Relaxed structures from a DFT study of these cases, among others:
- the reaction 1/2 Br2(g) → Br(surface) on initially bare Si0.5Ge0.5(100), with buckled dimers (p(2×2)), after adsorbing 1.6 Br per nm²
- the reaction Br(g) → Br(surface) on initially bare Si0.5Ge0.5(100), with buckled dimers (p(2×2)), after adsorbing 1.6 Br per nm²
- the reaction HBr(g) → Br(surface) + 1/2 H2(g) on initially bare Si0.5Ge0.5(100), with buckled dimers (p(2×2)), after adsorbing 1.6 Br per nm²
- the removal of one surface atom as SiBr(g) on initially bare Si0.5Ge0.5(100), with buckled dimers (p(2×2)), after adsorbing 1.6 Br per nm²
- the removal of one surface atom as Si(g) on bare Si0.5Ge0.5(100), with buckled dimers (p(2×2))
- the removal of one surface atom as Ge(g) on bare Si0.5Ge0.5(100), with buckled dimers (p(2×2))
- the reaction 1/2 Br2(g) → Br(surface) on initially bare Si0.5Ge0.5(100), with buckled dimers (p(2×2)), after adsorbing 3.3 Br per nm²
- the reaction Br(g) → Br(surface) on initially bare Si0.5Ge0.5(100), with buckled dimers (p(2×2)), after adsorbing 3.3 Br per nm²

They can include metastable forms and reference structures, such as a clean host or a free molecule. Learned potentials proposed many of the starting structures, and made any amorphous part.

The surface at one coverage (Br12Ge28H16Si28), relaxed in r2SCAN+rVV10 with the first 32 atoms held:
84
Lattice="11.0667 0 0 0 11.0667 0 0 0 29" pbc="T T F"
H 3.598 0.842 2.015
H 9.121 0.841 2.005
H 4.704 1.916 2.021
H 10.257 1.954 2.036
H 0.807 3.582 2.037
H 6.372 3.599 2.016
H 1.93 4.685 2.029
H 7.483 4.721 2.046
H 9.133 6.326 2.044
H 3.584 6.371 2
H 4.724 7.489 2.036
H 10.237 7.505 2.044
H 0.831 9.102 2.049
H 6.342 9.119 2.042
H 1.928 10.234 2.016
H 7.467 10.225 2.018
Ge 2.767 0 2.959
Ge 8.3 0 2.959
Si 0 2.767 2.959
Ge 5.533 2.767 2.959
Ge 2.767 5.533 2.959
Si 8.3 5.533 2.959
Si 0 8.3 2.959
Si 5.533 8.3 2.959
Si 1.383 1.383 4.343
Ge 6.917 1.383 4.343
Si 4.15 4.15 4.343
Ge 9.683 4.15 4.343
Si 1.383 6.917 4.343
Si 6.917 6.917 4.343
Ge 4.15 9.683 4.343
Ge 9.683 9.683 4.343
Si 5.527 0.001 5.713
Si 2.752 2.771 5.659
Si 0.063 5.511 5.705
Ge 5.516 5.553 5.741
Ge 2.737 8.294 5.741
Si 8.287 8.293 5.67
Ge 0.003 0.007 5.796
Ge 8.316 2.765 5.779
Ge 9.705 6.93 7.017
Ge 4.076 1.342 7.066
Si 1.439 4.117 7.065
Si 6.92 4.176 7.085
Si 1.347 9.604 7.149
Ge 6.942 9.702 7.075
Si 9.698 1.419 7.186
Ge 4.118 6.95 7.228
Ge 5.506 2.798 8.412
Si 8.29 5.571 8.385
Si 0.048 2.792 8.452
Si 5.577 8.399 8.519
Si 2.678 10.99 8.463
Ge 8.293 0.051 8.578
Ge 2.617 5.573 8.608
Ge 0.084 8.141 8.593
Ge 10.091 4.564 9.748
Si 1.397 1.389 9.808
Si 7.013 6.997 9.767
Si 4.251 9.861 9.824
Ge 4.239 4.253 9.91
Ge 9.79 9.714 9.896
Ge 6.883 1.523 10.002
Ge 0.93 6.427 10.269
Ge 8.038 3.624 10.686
Ge 3.188 2.391 11.05
Si 8.426 8.251 11.133
Si 4.905 0.644 11.208
Ge 6.157 5.265 11.156
Br 3.398 8.246 11.163
Si 11.046 0.153 11.253
Br 9.66 1.511 12.433
Br 9.532 6.875 12.507
Br 7.092 9.378 12.488
Br 0.981 10.108 12.886
Br 2.205 2.98 13.087
Br 4.59 0.041 13.352
Si 5.984 5.295 13.562
Br 5.897 3.076 13.868
Br 4.093 6.278 14.179
Br 9.329 4.522 15.115
Si 7.488 5.738 15.351
Br 7.984 7.841 15.768
Br 6.399 4.973 17.118

The surface at one coverage (Br16Ge28H16Si28), relaxed in r2SCAN+rVV10 with the first 32 atoms held:
88
Lattice="11.0667 0 0 0 11.0667 0 0 0 29" pbc="T T F"
H 3.598 0.842 2.015
H 9.121 0.841 2.005
H 4.704 1.916 2.021
H 10.257 1.954 2.036
H 0.807 3.582 2.037
H 6.372 3.599 2.016
H 1.93 4.685 2.029
H 7.483 4.721 2.046
H 9.133 6.326 2.044
H 3.584 6.371 2
H 4.724 7.489 2.036
H 10.237 7.505 2.044
H 0.831 9.102 2.049
H 6.342 9.119 2.042
H 1.928 10.234 2.016
H 7.467 10.225 2.018
Ge 2.767 0 2.959
Ge 8.3 0 2.959
Si 0 2.767 2.959
Ge 5.533 2.767 2.959
Ge 2.767 5.533 2.959
Si 8.3 5.533 2.959
Si 0 8.3 2.959
Si 5.533 8.3 2.959
Si 1.383 1.383 4.343
Ge 6.917 1.383 4.343
Si 4.15 4.15 4.343
Ge 9.683 4.15 4.343
Si 1.383 6.917 4.343
Si 6.917 6.917 4.343
Ge 4.15 9.683 4.343
Ge 9.683 9.683 4.343
Si 2.757 2.79 5.653
Si 0.073 5.505 5.656
Si 8.263 8.314 5.658
Si 5.537 11.056 5.65
Ge 8.31 2.753 5.832
Ge 5.5 5.559 5.757
Ge 2.723 8.285 5.819
Ge 0.035 11.063 5.787
Ge 9.704 6.91 6.903
Ge 4.147 1.356 6.962
Si 1.408 4.13 7.051
Si 6.878 4.196 7.127
Ge 6.9 9.73 7.06
Si 9.753 1.366 7.201
Si 1.371 9.674 7.243
Ge 4.117 6.915 7.339
Si 8.303 5.618 8.312
Si 2.778 0.076 8.444
Ge 5.492 2.759 8.43
Si 0.061 2.796 8.463
Ge 10.974 8.22 8.536
Si 5.551 8.437 8.577
Ge 8.353 11.057 8.573
Ge 2.669 5.382 8.733
Si 7.414 7.401 9.567
Si 1.814 1.801 9.726
Ge 9.918 4.494 9.673
Si 9.114 9.094 9.736
Si 4.309 10.052 9.821
Ge 7.067 1.604 9.877
Ge 3.666 3.437 9.904
Ge 0.645 6.268 9.868
Si 5.501 0.476 11.244
Ge 8.512 3.16 11.216
Br 2.947 8.972 11.238
Br 7.132 6.56 11.617
Br 9.835 1.277 11.769
Br 9.56 9.182 11.901
Si 1.902 1.722 12.122
Ge 4.2 2.34 12.107
Br 0.764 6.744 12.134
Br 1.029 3.655 12.784
Br 6.184 10.097 12.79
Br 4.093 5.899 12.966
Si 7.569 3.728 13.409
Ge 5.177 3.96 13.695
Ge 1.573 0.423 14.193
Br 8.881 5.18 14.447
Br 1.108 9.249 14.45
Br 7.601 1.818 14.556
Br 3.669 0.665 15.195
Br 0.066 1.46 15.597
Si 4.677 4.31 16.042
Br 2.495 4.393 16.299
Br 5.555 6.296 16.461
Br 5.532 2.894 17.495

The surface at one coverage (Br16Ge28H16Si28), relaxed in r2SCAN+rVV10 with the first 32 atoms held:
88
Lattice="11.0667 0 0 0 11.0667 0 0 0 29" pbc="T T F"
H 3.598 0.842 2.015
H 9.121 0.841 2.005
H 4.704 1.916 2.021
H 10.257 1.954 2.036
H 0.807 3.582 2.037
H 6.372 3.599 2.016
H 1.93 4.685 2.029
H 7.483 4.721 2.046
H 9.133 6.326 2.044
H 3.584 6.371 2
H 4.724 7.489 2.036
H 10.237 7.505 2.044
H 0.831 9.102 2.049
H 6.342 9.119 2.042
H 1.928 10.234 2.016
H 7.467 10.225 2.018
Ge 2.767 0 2.959
Ge 8.3 0 2.959
Si 0 2.767 2.959
Ge 5.533 2.767 2.959
Ge 2.767 5.533 2.959
Si 8.3 5.533 2.959
Si 0 8.3 2.959
Si 5.533 8.3 2.959
Si 1.383 1.383 4.343
Ge 6.917 1.383 4.343
Si 4.15 4.15 4.343
Ge 9.683 4.15 4.343
Si 1.383 6.917 4.343
Si 6.917 6.917 4.343
Ge 4.15 9.683 4.343
Ge 9.683 9.683 4.343
Si 5.55 0.012 5.744
Si 2.762 2.801 5.665
Ge 8.272 2.784 5.739
Si 0.03 5.55 5.727
Ge 2.761 8.237 5.712
Si 8.257 8.303 5.672
Ge 5.511 5.534 5.77
Ge 0.048 11.057 5.775
Si 9.669 1.42 7.047
Ge 4.189 1.478 7.073
Si 1.377 4.108 7.061
Si 6.928 4.175 7.128
Ge 9.643 6.968 7.054
Si 1.474 9.596 7.11
Ge 6.92 9.654 7.14
Ge 4.036 6.863 7.275
Si 2.821 0.018 8.338
Si 11.026 2.773 8.365
Si 8.289 5.545 8.429
Si 5.461 8.317 8.535
Ge 8.455 11.053 8.501
Ge 5.614 2.842 8.6
Ge 0.023 8.28 8.551
Ge 2.591 5.362 8.739
Si 0.98 0.953 9.457
Si 6.822 6.842 9.739
Si 10.398 10.271 9.679
Ge 9.927 4.41 9.803
Si 4.26 9.943 9.807
Ge 7.196 1.446 9.936
Ge 0.637 6.328 9.979
Ge 4.17 4.112 10.211
Br 8.007 8.337 10.87
Br 2.602 8.925 10.949
Si 5.52 0.347 11.232
Si 5.642 5.639 11.348
Ge 8.49 3.059 11.392
Br 1.605 1.511 11.506
Br 10.375 10.023 11.91
Ge 4.655 2.441 12.064
Ge 0.625 6.654 12.477
Ge 6.602 3.924 12.68
Br 4.838 7.142 12.779
Br 1.866 4.746 12.978
Br 9.495 5.991 12.963
Br 6.253 10.485 13.115
Br 9.623 2.103 13.193
Br 3.545 1.996 14.08
Si 0.9 8.01 14.545
Br 2.457 9.56 14.488
Si 6.722 4.029 15.119
Br 10.062 8.957 15.142
Br 4.858 4.992 15.81
Br 6.819 1.962 15.883
Br 8.378 5.118 16.084
Br 1.389 6.529 16.101
